Simulation summary

Task: estimate the SCAN result for Ag₂CoAl in P3m1 (at 2.5 GPa).
Answer: magnetic moment 0.33 μ_B/atom

Q: What does rVV10 give for ScGe₂GaTe₅ in P3m1?
A: The volume per atom is 29.6 Å3/atom.

Q: What does PBEsol give for RuNi3Ge3Si in Pm (+1.2% biaxial strain in the (001) plane)?
A: The cell parameter a is 5.608 Å, the b-axis length is 3.180 Å, the length of lattice vector c is 5.992 Å, the crystallographic density Dx is 8.130 g cm⁻³, the average nearest-neighbor distance is 2.352 Å and the d_min(Ni–first shell) is 2.280 Å.

Q: What does PBE give for Zr₂NbN₃ in P-3m1 (on the lattice of Ti2NbN3)?
A: The density of states N(E) averaged over approximately EF ± 0.2 eV is 0.309 states/eV per atom.